Relaxed structures from a DFT study of interstitial B at the coincidence interface of tetragonal MoSi2(110) with Ru(0001)

They can include metastable forms and reference structures, such as a clean host or a free molecule. Learned potentials proposed many of the starting structures, and made any amorphous part.

A slab (BMo42Ru76Si84), relaxed in r2SCAN with the first 40 atoms held:
203
Lattice="11.2827 3.9183 0 2.2264 11.755 0 0 0 32.8" pbc="T T F"
Ru 11.174 4.045 12.641
Ru 4.517 6.763 12.632
Ru 7.718 11.385 12.621
Ru 8.414 4.146 12.697
Ru 5.794 4.339 12.726
Ru 3.049 4.601 12.699
Ru 10.044 6.391 12.733
Ru 10.327 11.201 12.713
Ru 9.198 13.716 12.724
Ru 4.152 2.087 12.823
Ru 1.459 2.294 12.751
Ru 1.868 7.049 12.75
Ru 11.603 8.72 12.773
Ru 8.821 8.961 12.766
Ru 7.291 6.722 12.864
Ru 6.128 9.218 12.923
Ru 3.401 9.275 12.852
Ru 4.854 11.588 12.882
Ru 11.992 13.379 12.906
Si 9.343 4.796 14.847
Si 4.746 4.825 14.857
Si 2.537 6.048 14.893
Si 11.501 6.079 14.883
Si 4.74 10 14.894
Si 9.266 10.03 14.899
Si 9.257 12.56 14.854
Si 2.491 0.957 14.975
Mo 2.497 3.477 15.039
Mo 4.809 7.426 15.013
Si 2.464 8.647 14.961
Si 7.117 8.63 14.982
Mo 2.495 11.251 15.018
Mo 6.958 11.342 15.02
Mo 11.532 11.267 15.026
Si 4.84 2.19 15.078
Mo 7.038 3.479 15.077
Si 7.064 5.976 15.079
Mo 9.29 7.379 15.06
Si 11.446 14.008 15.076
Si 11.501 8.676 15.174
Ru 1.372 0.729 6.511
Ru 5.635 2.796 6.507
Ru 2.915 2.999 6.505
Ru 9.91 4.867 6.518
Ru 7.189 5.071 6.51
Ru 4.447 5.258 6.515
Ru 1.715 5.476 6.505
Ru 11.454 7.127 6.506
Ru 8.715 7.33 6.509
Ru 5.991 7.542 6.511
Ru 3.256 7.749 6.511
Ru 10.263 9.6 6.507
Ru 7.521 9.809 6.509
Ru 4.792 10.016 6.5
Ru 2.057 10.22 6.51
Ru 11.8 11.878 6.505
Ru 9.079 12.08 6.518
Ru 6.332 12.277 6.51
Ru 10.61 14.334 6.508
Ru 4.211 2.101 8.541
Ru 1.479 2.312 8.54
Ru 11.229 3.955 8.535
Ru 8.477 4.163 8.547
Ru 5.771 4.367 8.541
Ru 3.005 4.572 8.527
Ru 10.03 6.458 8.531
Ru 7.293 6.657 8.547
Ru 4.568 6.859 8.534
Ru 1.827 7.06 8.541
Ru 11.568 8.707 8.527
Ru 8.835 8.914 8.539
Ru 6.091 9.121 8.54
Ru 3.371 9.335 8.532
Ru 10.39 11.171 8.528
Ru 7.628 11.384 8.539
Ru 4.909 11.585 8.538
Ru 11.926 13.449 8.547
Ru 9.183 13.671 8.54
Ru 1.383 0.717 10.646
Ru 2.902 2.999 10.631
Ru 9.895 4.87 10.579
Ru 4.45 5.242 10.569
Ru 8.72 7.341 10.646
Ru 3.259 7.77 10.639
Ru 7.504 9.788 10.649
Ru 11.8 11.87 10.638
Ru 9.089 12.091 10.573
Ru 5.611 2.781 10.662
Ru 7.18 5.116 10.667
Ru 1.713 5.49 10.664
Ru 11.46 7.13 10.671
Ru 5.987 7.553 10.669
Ru 10.257 9.593 10.675
Ru 4.789 10.015 10.658
Ru 2.063 10.216 10.676
Ru 6.318 12.282 10.669
Ru 10.644 14.311 10.664
Si 3.642 4.12 17.243
Si 3.656 6.745 17.221
Si 5.895 8.041 17.25
Mo 3.636 9.337 17.249
Si 5.88 10.653 17.227
Si 10.404 10.653 17.244
Si 3.611 11.945 17.23
Si 12.649 11.949 17.247
Si 8.121 11.955 17.227
Mo 3.638 1.514 17.256
Si 1.383 2.815 17.253
Si 5.926 2.827 17.281
Si 8.167 4.116 17.25
Mo 1.395 5.431 17.265
Mo 5.894 5.433 17.271
Mo 10.424 5.418 17.271
Si 8.168 6.734 17.269
Si 10.381 8.025 17.301
Mo 8.138 9.357 17.256
Mo 10.392 13.243 17.261
Si 12.667 14.566 17.258
Si 4.766 2.155 19.517
Mo 2.519 3.469 19.52
Mo 7.036 3.465 19.523
Si 4.784 4.782 19.527
Si 9.301 4.777 19.517
Si 2.508 6.077 19.527
Si 7.014 6.073 19.523
Si 11.534 6.069 19.511
Mo 4.766 7.385 19.522
Mo 9.279 7.386 19.529
Si 2.516 8.694 19.505
Si 7.028 8.701 19.519
Si 11.552 8.698 19.523
Si 4.749 9.989 19.506
Si 9.259 9.992 19.523
Mo 2.497 11.299 19.517
Mo 7.01 11.305 19.516
Mo 11.529 11.298 19.52
Si 4.759 12.613 19.516
Si 9.273 12.61 19.519
Si 11.509 13.902 19.509
Mo 3.655 1.51 21.773
Si 1.401 2.82 21.774
Si 5.916 2.818 21.785
Si 3.644 4.119 21.786
Si 8.152 4.116 21.786
Mo 1.383 5.425 21.776
Mo 5.906 5.428 21.79
Mo 10.416 5.425 21.771
Si 3.649 6.741 21.791
Si 8.162 6.736 21.801
Si 5.883 8.032 21.793
Si 10.4 8.03 21.793
Mo 3.631 9.343 21.77
Mo 8.142 9.338 21.788
Si 10.403 10.649 21.785
Si 5.895 10.652 21.78
Si 8.129 11.948 21.782
Si 12.647 11.948 21.772
Si 3.62 11.952 21.772
Mo 10.391 13.258 21.772
Si 12.654 14.569 21.769
Mo 2.532 3.475 24.016
Mo 7.037 3.461 24.033
Si 11.55 6.065 24.037
Mo 4.746 7.393 24.042
Mo 9.302 7.375 24.043
Si 2.498 8.703 24.035
Si 4.735 9.999 24.05
Mo 2.495 11.302 23.989
Mo 7.01 11.306 24.031
Mo 11.516 11.292 24.015
Si 4.775 2.156 24.063
Si 4.799 4.797 24.078
Si 9.313 4.767 24.053
Si 2.492 6.075 24.059
Si 7.021 6.08 24.111
Si 7.026 8.688 24.109
Si 11.556 8.693 24.06
Si 9.248 9.97 24.077
Si 4.771 12.63 24.05
Si 9.272 12.61 24.062
Si 11.503 13.891 24.05
Mo 3.672 1.534 26.211
Mo 1.383 5.425 26.215
Mo 10.503 5.375 26.183
Mo 3.545 9.392 26.181
Mo 10.375 13.233 26.211
Si 1.445 2.826 26.275
Si 5.934 2.888 26.314
Si 3.666 4.141 26.283
Si 8.165 4.054 26.309
Mo 5.97 5.497 26.283
Si 3.582 6.792 26.319
Si 10.466 7.975 26.32
Mo 8.076 9.27 26.282
Si 10.382 10.627 26.282
Si 5.881 10.713 26.307
Si 3.644 11.934 26.256
Si 8.114 11.878 26.313
Si 12.603 11.941 26.274
Si 12.63 14.588 26.256
Si 8.426 6.575 26.406
Si 5.622 8.193 26.405
B 7.024 7.385 27.344

A slab (BMo42Ru76Si84), relaxed in r2SCAN with the first 40 atoms held:
203
Lattice="11.2827 3.9183 0 2.2264 11.755 0 0 0 32.8" pbc="T T F"
Ru 11.174 4.045 12.641
Ru 4.517 6.763 12.632
Ru 7.718 11.385 12.621
Ru 8.414 4.146 12.697
Ru 5.794 4.339 12.726
Ru 3.049 4.601 12.699
Ru 10.044 6.391 12.733
Ru 10.327 11.201 12.713
Ru 9.198 13.716 12.724
Ru 4.152 2.087 12.823
Ru 1.459 2.294 12.751
Ru 1.868 7.049 12.75
Ru 11.603 8.72 12.773
Ru 8.821 8.961 12.766
Ru 7.291 6.722 12.864
Ru 6.128 9.218 12.923
Ru 3.401 9.275 12.852
Ru 4.854 11.588 12.882
Ru 11.992 13.379 12.906
Si 9.343 4.796 14.847
Si 4.746 4.825 14.857
Si 2.537 6.048 14.893
Si 11.501 6.079 14.883
Si 4.74 10 14.894
Si 9.266 10.03 14.899
Si 9.257 12.56 14.854
Si 2.491 0.957 14.975
Mo 2.497 3.477 15.039
Mo 4.809 7.426 15.013
Si 2.464 8.647 14.961
Si 7.117 8.63 14.982
Mo 2.495 11.251 15.018
Mo 6.958 11.342 15.02
Mo 11.532 11.267 15.026
Si 4.84 2.19 15.078
Mo 7.038 3.479 15.077
Si 7.064 5.976 15.079
Mo 9.29 7.379 15.06
Si 11.446 14.008 15.076
Si 11.501 8.676 15.174
B 7.291 6.64 5.398
Ru 1.365 0.739 6.513
Ru 5.627 2.79 6.504
Ru 2.925 2.999 6.506
Ru 9.952 4.83 6.518
Ru 7.175 4.943 6.45
Ru 4.403 5.239 6.513
Ru 1.711 5.48 6.507
Ru 11.46 7.12 6.503
Ru 8.825 7.391 6.451
Ru 5.888 7.612 6.453
Ru 3.254 7.736 6.511
Ru 10.26 9.606 6.505
Ru 7.531 9.862 6.509
Ru 4.793 10.024 6.495
Ru 2.053 10.219 6.512
Ru 11.798 11.877 6.503
Ru 9.081 12.078 6.521
Ru 6.324 12.269 6.512
Ru 10.618 14.339 6.505
Ru 4.21 2.096 8.546
Ru 1.484 2.314 8.545
Ru 11.231 3.951 8.538
Ru 8.489 4.165 8.55
Ru 5.758 4.368 8.54
Ru 2.999 4.571 8.53
Ru 10.032 6.445 8.527
Ru 7.291 6.657 8.538
Ru 4.564 6.845 8.532
Ru 1.82 7.059 8.544
Ru 11.568 8.706 8.53
Ru 8.827 8.922 8.539
Ru 6.097 9.132 8.538
Ru 3.373 9.335 8.534
Ru 10.391 11.175 8.532
Ru 7.627 11.391 8.544
Ru 4.903 11.586 8.542
Ru 11.927 13.445 8.55
Ru 9.183 13.671 8.543
Ru 1.381 0.717 10.649
Ru 2.902 3 10.635
Ru 9.894 4.871 10.592
Ru 4.451 5.24 10.582
Ru 8.723 7.341 10.635
Ru 3.259 7.77 10.635
Ru 11.8 11.87 10.639
Ru 9.087 12.092 10.579
Ru 5.612 2.783 10.662
Ru 7.177 5.119 10.66
Ru 1.711 5.488 10.668
Ru 11.458 7.13 10.668
Ru 5.986 7.553 10.658
Ru 10.256 9.592 10.67
Ru 7.501 9.785 10.661
Ru 4.789 10.012 10.656
Ru 2.065 10.214 10.68
Ru 6.317 12.281 10.674
Ru 10.643 14.312 10.663
Si 3.641 4.119 17.242
Si 8.167 4.116 17.249
Si 3.655 6.744 17.22
Si 5.894 8.041 17.247
Si 5.879 10.653 17.226
Si 10.405 10.655 17.243
Si 3.61 11.944 17.231
Si 12.649 11.95 17.246
Si 8.121 11.956 17.226
Mo 3.638 1.513 17.259
Si 1.382 2.814 17.252
Si 5.926 2.826 17.281
Mo 1.395 5.431 17.266
Mo 5.893 5.433 17.271
Mo 10.424 5.418 17.274
Si 8.169 6.733 17.265
Si 10.382 8.025 17.3
Mo 3.636 9.337 17.252
Mo 8.138 9.358 17.256
Mo 10.393 13.243 17.264
Si 12.667 14.566 17.259
Si 4.764 2.153 19.518
Mo 2.516 3.468 19.522
Mo 7.036 3.465 19.525
Si 4.78 4.78 19.522
Si 9.301 4.776 19.517
Si 2.506 6.076 19.526
Si 7.014 6.072 19.516
Si 11.533 6.068 19.513
Mo 4.765 7.385 19.522
Mo 9.279 7.386 19.529
Si 2.516 8.695 19.507
Si 7.028 8.702 19.511
Si 11.553 8.699 19.522
Si 4.747 9.99 19.506
Si 9.261 9.995 19.518
Mo 2.496 11.299 19.521
Mo 7.009 11.306 19.518
Mo 11.53 11.3 19.522
Si 4.757 12.612 19.518
Si 9.275 12.612 19.519
Si 11.511 13.903 19.511
Mo 3.65 1.506 21.779
Si 1.396 2.816 21.781
Si 5.914 2.816 21.782
Si 3.636 4.114 21.783
Si 8.155 4.114 21.784
Mo 1.383 5.425 21.781
Mo 5.9 5.424 21.781
Mo 10.416 5.426 21.779
Si 3.646 6.737 21.782
Si 8.159 6.735 21.786
Si 5.884 8.033 21.779
Si 10.402 8.034 21.785
Mo 3.63 9.343 21.777
Mo 8.146 9.343 21.779
Si 5.891 10.654 21.778
Si 10.41 10.654 21.781
Si 3.615 11.95 21.782
Si 8.13 11.95 21.779
Si 12.651 11.952 21.779
Mo 10.395 13.261 21.778
Si 12.658 14.571 21.779
Mo 2.516 3.466 24.026
Mo 7.034 3.465 24.026
Mo 4.765 7.384 24.026
Mo 9.282 7.384 24.026
Mo 2.494 11.302 24.024
Mo 7.012 11.302 24.024
Mo 11.53 11.303 24.025
Si 4.762 2.149 24.064
Si 4.788 4.781 24.065
Si 9.306 4.781 24.065
Si 2.493 6.069 24.065
Si 7.01 6.068 24.066
Si 11.527 6.068 24.065
Si 2.519 8.7 24.063
Si 7.035 8.7 24.064
Si 11.554 8.7 24.066
Si 4.741 9.986 24.062
Si 9.258 9.987 24.064
Si 4.766 12.618 24.064
Si 9.284 12.618 24.063
Si 11.506 13.905 24.064
Mo 3.651 1.506 26.219
Mo 1.382 5.425 26.22
Mo 5.899 5.425 26.22
Mo 10.417 5.424 26.22
Mo 3.63 9.343 26.218
Mo 8.147 9.344 26.219
Mo 10.395 13.261 26.219
Si 1.417 2.828 26.299
Si 5.934 2.828 26.299
Si 3.616 4.103 26.299
Si 8.133 4.102 26.299
Si 3.665 6.747 26.298
Si 8.183 6.747 26.299
Si 5.864 8.021 26.298
Si 10.381 8.021 26.299
Si 5.913 10.665 26.297
Si 10.43 10.665 26.298
Si 3.594 11.939 26.297
Si 8.111 11.94 26.297
Si 12.629 11.94 26.297
Si 12.678 14.583 26.297

A slab (BMo42Ru76Si84), relaxed in r2SCAN with the first 40 atoms held:
203
Lattice="11.2827 3.9183 0 2.2264 11.755 0 0 0 32.8" pbc="T T F"
Ru 11.174 4.045 12.641
Ru 4.517 6.763 12.632
Ru 7.718 11.385 12.621
Ru 8.414 4.146 12.697
Ru 5.794 4.339 12.726
Ru 3.049 4.601 12.699
Ru 10.044 6.391 12.733
Ru 10.327 11.201 12.713
Ru 9.198 13.716 12.724
Ru 4.152 2.087 12.823
Ru 1.459 2.294 12.751
Ru 1.868 7.049 12.75
Ru 11.603 8.72 12.773
Ru 8.821 8.961 12.766
Ru 7.291 6.722 12.864
Ru 6.128 9.218 12.923
Ru 3.401 9.275 12.852
Ru 4.854 11.588 12.882
Ru 11.992 13.379 12.906
Si 9.343 4.796 14.847
Si 4.746 4.825 14.857
Si 2.537 6.048 14.893
Si 11.501 6.079 14.883
Si 4.74 10 14.894
Si 9.266 10.03 14.899
Si 9.257 12.56 14.854
Si 2.491 0.957 14.975
Mo 2.497 3.477 15.039
Mo 4.809 7.426 15.013
Si 2.464 8.647 14.961
Si 7.117 8.63 14.982
Mo 2.495 11.251 15.018
Mo 6.958 11.342 15.02
Mo 11.532 11.267 15.026
Si 4.84 2.19 15.078
Mo 7.038 3.479 15.077
Si 7.064 5.976 15.079
Mo 9.29 7.379 15.06
Si 11.446 14.008 15.076
Si 11.501 8.676 15.174
Ru 1.372 0.729 6.511
Ru 5.635 2.796 6.507
Ru 2.915 2.999 6.505
Ru 9.909 4.867 6.519
Ru 7.189 5.071 6.51
Ru 4.447 5.258 6.515
Ru 1.715 5.476 6.505
Ru 11.455 7.127 6.506
Ru 8.716 7.33 6.509
Ru 5.991 7.542 6.511
Ru 3.256 7.749 6.511
Ru 10.263 9.6 6.507
Ru 7.521 9.809 6.51
Ru 4.792 10.016 6.5
Ru 2.057 10.22 6.51
Ru 11.8 11.878 6.505
Ru 9.079 12.08 6.518
Ru 6.333 12.277 6.51
Ru 10.61 14.334 6.508
Ru 4.211 2.101 8.541
Ru 1.479 2.312 8.54
Ru 11.229 3.955 8.535
Ru 8.477 4.163 8.547
Ru 5.771 4.367 8.541
Ru 3.005 4.572 8.527
Ru 10.03 6.458 8.531
Ru 7.293 6.657 8.547
Ru 4.568 6.859 8.534
Ru 1.827 7.06 8.541
Ru 11.568 8.707 8.527
Ru 8.835 8.914 8.539
Ru 6.091 9.121 8.54
Ru 3.371 9.335 8.532
Ru 10.39 11.171 8.528
Ru 7.628 11.384 8.539
Ru 4.909 11.585 8.538
Ru 11.926 13.449 8.547
Ru 9.183 13.671 8.54
Ru 1.383 0.717 10.646
Ru 2.902 2.999 10.631
Ru 9.895 4.87 10.58
Ru 4.45 5.242 10.569
Ru 8.72 7.341 10.646
Ru 3.259 7.77 10.639
Ru 7.504 9.788 10.649
Ru 11.8 11.87 10.638
Ru 9.089 12.091 10.574
Ru 5.611 2.781 10.662
Ru 7.18 5.115 10.667
Ru 1.713 5.489 10.664
Ru 11.46 7.13 10.671
Ru 5.987 7.553 10.669
Ru 10.257 9.593 10.675
Ru 4.789 10.015 10.658
Ru 2.063 10.216 10.676
Ru 6.318 12.282 10.669
Ru 10.644 14.311 10.664
Si 3.641 4.119 17.245
Si 8.167 4.116 17.248
Si 3.655 6.744 17.221
Si 5.895 8.04 17.247
Si 5.88 10.653 17.226
Si 10.406 10.654 17.244
Si 3.612 11.945 17.232
Si 12.651 11.949 17.246
Si 8.121 11.956 17.226
Mo 3.637 1.514 17.259
Si 1.384 2.815 17.255
Si 5.925 2.826 17.281
Mo 1.396 5.431 17.266
Mo 5.894 5.432 17.271
Mo 10.425 5.419 17.273
Si 8.17 6.734 17.266
Si 10.384 8.025 17.3
Mo 3.637 9.337 17.251
Mo 8.139 9.358 17.255
Mo 10.394 13.242 17.262
Si 12.669 14.566 17.259
Si 4.763 2.153 19.523
Mo 2.518 3.467 19.527
Mo 7.035 3.464 19.522
Si 4.778 4.777 19.525
Si 9.304 4.776 19.512
Si 2.506 6.075 19.532
Si 7.015 6.072 19.511
Si 11.539 6.07 19.516
Mo 4.766 7.383 19.522
Mo 9.283 7.387 19.526
Si 2.518 8.694 19.507
Si 7.029 8.702 19.51
Si 11.557 8.7 19.527
Si 4.749 9.99 19.506
Si 9.264 9.995 19.517
Mo 2.499 11.3 19.521
Mo 7.01 11.306 19.517
Mo 11.533 11.299 19.521
Si 4.759 12.614 19.524
Si 9.275 12.611 19.518
Si 11.512 13.902 19.509
Mo 3.649 1.51 21.788
Si 1.41 2.823 21.805
Si 5.911 2.811 21.784
Si 3.627 4.107 21.806
Si 8.156 4.112 21.771
Mo 1.388 5.422 21.79
Mo 5.901 5.422 21.775
Mo 10.42 5.427 21.773
Si 3.645 6.737 21.788
Si 8.164 6.737 21.773
Si 5.888 8.036 21.773
Si 10.41 8.039 21.787
Mo 3.632 9.343 21.773
Mo 8.15 9.343 21.771
Si 5.892 10.656 21.779
Si 10.413 10.653 21.78
Si 3.621 11.95 21.787
Si 12.655 11.949 21.78
Si 8.132 11.951 21.779
Mo 10.395 13.261 21.77
Si 12.659 14.568 21.773
Mo 7.039 3.459 24.013
Si 4.808 4.793 24.038
Si 9.293 4.768 24.028
Si 7.029 6.081 24.029
Si 11.513 6.056 24.037
Mo 4.774 7.393 24.016
Mo 9.282 7.39 24.013
Mo 2.491 11.293 24.015
Mo 7.017 11.301 24.011
Mo 11.531 11.303 24.012
Si 4.762 2.153 24.101
Mo 2.519 3.466 24.09
Si 2.501 6.066 24.104
Si 2.519 8.691 24.059
Si 7.038 8.711 24.057
Si 11.56 8.696 24.102
Si 4.746 9.995 24.059
Si 9.268 9.994 24.058
Si 4.764 12.62 24.103
Si 9.28 12.611 24.057
Si 11.51 13.893 24.056
Mo 10.344 5.379 26.186
Mo 5.978 5.469 26.186
Mo 3.633 9.343 26.206
Mo 8.147 9.377 26.208
Mo 10.402 13.227 26.208
Mo 3.632 1.538 26.28
Si 5.993 2.836 26.32
Si 8.129 4.065 26.293
Mo 1.407 5.393 26.282
Si 3.722 6.791 26.321
Si 8.193 6.784 26.294
Si 10.328 8.013 26.32
Si 5.883 8.053 26.287
Si 10.471 10.637 26.287
Si 5.911 10.712 26.289
Si 3.544 11.895 26.32
Si 12.638 11.893 26.289
Si 8.077 11.967 26.286
Si 12.665 14.551 26.286
Si 1.135 2.658 26.363
Si 3.905 4.272 26.364
B 2.519 3.466 27.303

A slab (BMo42Ru76Si84), relaxed in r2SCAN with the first 40 atoms held:
203
Lattice="11.2827 3.9183 0 2.2264 11.755 0 0 0 32.8" pbc="T T F"
Ru 11.174 4.045 12.641
Ru 4.517 6.763 12.632
Ru 7.718 11.385 12.621
Ru 8.414 4.146 12.697
Ru 5.794 4.339 12.726
Ru 3.049 4.601 12.699
Ru 10.044 6.391 12.733
Ru 10.327 11.201 12.713
Ru 9.198 13.716 12.724
Ru 4.152 2.087 12.823
Ru 1.459 2.294 12.751
Ru 1.868 7.049 12.75
Ru 11.603 8.72 12.773
Ru 8.821 8.961 12.766
Ru 7.291 6.722 12.864
Ru 6.128 9.218 12.923
Ru 3.401 9.275 12.852
Ru 4.854 11.588 12.882
Ru 11.992 13.379 12.906
Si 9.343 4.796 14.847
Si 4.746 4.825 14.857
Si 2.537 6.048 14.893
Si 11.501 6.079 14.883
Si 4.74 10 14.894
Si 9.266 10.03 14.899
Si 9.257 12.56 14.854
Si 2.491 0.957 14.975
Mo 2.497 3.477 15.039
Mo 4.809 7.426 15.013
Si 2.464 8.647 14.961
Si 7.117 8.63 14.982
Mo 2.495 11.251 15.018
Mo 6.958 11.342 15.02
Mo 11.532 11.267 15.026
Si 4.84 2.19 15.078
Mo 7.038 3.479 15.077
Si 7.064 5.976 15.079
Mo 9.29 7.379 15.06
Si 11.446 14.008 15.076
Si 11.501 8.676 15.174
Ru 1.372 0.729 6.511
Ru 5.635 2.796 6.507
Ru 2.915 2.999 6.505
Ru 9.909 4.867 6.518
Ru 7.189 5.071 6.51
Ru 4.447 5.258 6.515
Ru 1.715 5.476 6.504
Ru 11.454 7.127 6.506
Ru 8.716 7.33 6.509
Ru 5.991 7.541 6.51
Ru 3.256 7.749 6.511
Ru 10.263 9.6 6.507
Ru 7.521 9.809 6.509
Ru 4.792 10.016 6.5
Ru 2.057 10.22 6.51
Ru 11.8 11.877 6.505
Ru 9.079 12.08 6.518
Ru 6.333 12.277 6.51
Ru 10.61 14.334 6.508
Ru 4.211 2.1 8.541
Ru 1.479 2.312 8.54
Ru 11.229 3.955 8.535
Ru 8.477 4.163 8.547
Ru 5.771 4.367 8.541
Ru 3.005 4.572 8.527
Ru 10.03 6.458 8.531
Ru 7.293 6.657 8.547
Ru 4.568 6.859 8.534
Ru 1.827 7.06 8.541
Ru 11.568 8.707 8.527
Ru 8.835 8.914 8.539
Ru 6.091 9.121 8.54
Ru 3.371 9.335 8.532
Ru 10.39 11.171 8.528
Ru 7.628 11.384 8.539
Ru 4.909 11.585 8.538
Ru 11.926 13.449 8.547
Ru 9.183 13.671 8.54
Ru 1.383 0.716 10.646
Ru 2.902 2.999 10.631
Ru 9.895 4.87 10.58
Ru 4.45 5.242 10.569
Ru 8.72 7.341 10.645
Ru 3.259 7.77 10.639
Ru 7.504 9.788 10.649
Ru 11.8 11.869 10.638
Ru 9.089 12.091 10.574
Ru 5.611 2.781 10.662
Ru 7.18 5.116 10.666
Ru 1.713 5.49 10.664
Ru 11.46 7.13 10.671
Ru 5.987 7.553 10.669
Ru 10.257 9.593 10.675
Ru 4.789 10.015 10.657
Ru 2.063 10.216 10.676
Ru 6.318 12.281 10.669
Ru 10.644 14.311 10.664
Si 3.641 4.12 17.243
Si 8.167 4.116 17.25
Si 3.654 6.743 17.217
Si 5.894 8.04 17.245
Si 5.881 10.654 17.224
Si 10.406 10.655 17.241
Si 3.61 11.945 17.23
Si 12.648 11.949 17.244
Si 8.122 11.957 17.223
Mo 3.638 1.514 17.26
Si 1.383 2.815 17.253
Si 5.926 2.826 17.282
Mo 1.395 5.431 17.268
Mo 5.893 5.433 17.273
Mo 10.424 5.419 17.277
Si 8.169 6.733 17.266
Si 10.382 8.024 17.299
Mo 3.636 9.337 17.252
Mo 8.138 9.359 17.256
Mo 10.393 13.244 17.266
Si 12.667 14.567 17.258
Si 4.764 2.155 19.519
Mo 2.517 3.469 19.526
Mo 7.036 3.465 19.529
Si 4.78 4.779 19.524
Si 9.302 4.775 19.519
Si 2.507 6.076 19.531
Si 7.013 6.07 19.515
Si 11.533 6.069 19.515
Mo 4.763 7.385 19.522
Mo 9.279 7.388 19.531
Si 2.511 8.694 19.494
Si 7.029 8.701 19.504
Si 11.555 8.7 19.523
Si 4.746 9.992 19.499
Si 9.267 9.997 19.505
Mo 2.497 11.298 19.524
Mo 7.013 11.306 19.518
Mo 11.531 11.3 19.525
Si 4.758 12.616 19.516
Si 9.274 12.612 19.524
Si 11.509 13.903 19.512
Mo 3.648 1.508 21.782
Si 1.398 2.824 21.788
Si 5.912 2.816 21.787
Si 3.639 4.115 21.787
Si 8.154 4.108 21.791
Mo 1.382 5.432 21.786
Mo 5.901 5.424 21.783
Mo 10.417 5.426 21.784
Si 3.652 6.742 21.806
Si 8.166 6.719 21.778
Si 5.875 8.024 21.755
Si 10.408 8.032 21.787
Mo 3.632 9.347 21.771
Mo 8.146 9.341 21.773
Si 5.901 10.664 21.753
Si 10.412 10.655 21.784
Si 8.125 11.947 21.803
Si 3.609 11.967 21.773
Si 12.649 11.952 21.782
Mo 10.396 13.256 21.783
Si 12.653 14.573 21.781
Si 7.136 8.596 23.925
Si 4.641 10.091 23.923
Mo 2.513 3.477 24.027
Mo 7.038 3.456 24.027
Mo 4.786 7.395 24.037
Mo 9.292 7.376 24.03
Mo 2.485 11.312 24.028
Mo 6.991 11.292 24.036
Mo 11.53 11.303 24.043
Si 2.542 0.885 24.09
Si 4.762 2.144 24.071
Si 4.789 4.788 24.072
Si 9.298 4.781 24.078
Si 7.009 6.048 24.092
Si 2.496 6.069 24.066
Si 11.535 6.07 24.078
Si 2.514 8.695 24.066
Si 11.553 8.701 24.078
Si 9.263 9.993 24.067
Si 9.281 12.618 24.064
Si 11.507 13.905 24.076
B 5.888 9.344 25.32
Mo 3.64 1.55 26.229
Mo 1.371 5.442 26.221
Mo 5.911 5.383 26.23
Mo 10.417 5.426 26.223
Mo 3.739 9.336 26.183
Mo 8.038 9.353 26.184
Mo 10.406 13.246 26.22
Si 5.94 2.813 26.302
Si 1.412 2.855 26.32
Si 3.611 4.119 26.302
Si 8.138 4.077 26.32
Si 3.646 6.724 26.307
Si 8.18 6.746 26.331
Si 10.331 8.027 26.336
Si 10.402 10.658 26.33
Si 3.597 11.941 26.329
Si 12.657 11.949 26.329
Si 8.131 11.964 26.306
Si 12.728 14.579 26.334
Si 5.814 7.854 26.782
Si 5.963 10.834 26.782
